Computed values

ordered Ba1.5Sr0.5SnO4 in Amm2, #38 by r²SCAN-L (remark: doubtful: it includes the strain energy of another functional's geometry) → ΔE_mix vs. I4/mmm Ba2SnO4 and I4/mmm Sr2SnO4 7.604 meV per atom